Simulation summary

We ran r²SCAN + Kubo-Greenwood on PBEsol geometries on Pt randomly substituted for W in W [Im-3m, #229] (c = 12.0/100 per lattice site, no phonons, direction-averaged) and found that its residual electrical resistivity is 70.3 micro-ohm cm and its ρ_res/c (c = defect concentration) is 5.9 μΩ cm per % of sites. When W randomly substituted for Al in NiAl intermetallic [Pm-3m, #221] (c = 6.1/100 per lattice site, or 12% relative to Al sites only, static ions, directional average) is calculated with r²SCAN + Kubo-Greenwood on PBEsol geometries, the residual electrical resistivity is 83.6 micro-ohm cm and the ρ_res/c (c = defect concentration) is 14 μΩ cm per % of sites. When F randomly substituted for Co in CoSi2 (cobalt silicide) [Fm-3m, #225] (c = 5.8/100 per lattice site, or 17% relative to Co sites only, static ions, directional average) is calculated with r²SCAN + Kubo-Greenwood on PBEsol geometries (remark: many defects may have changed form on relaxing; not fully relaxed), the residual electrical resistivity is 192 micro-ohm cm and the ρ_res/c (c = defect concentration) is 33 μΩ cm per % of sites. We ran PBEsol + Kubo-Greenwood on a random distribution of interstitial oxygen in Mo3Al intermetallic [Pm-3n, #223] (c = 12.0/100 per lattice site, no phonons, direction-averaged) (remark: not checked against measurements) and found that its residual electrical resistivity is 135 micro-ohm cm and its ρ_res/c (c = defect concentration) is 11 μΩ cm per % of sites.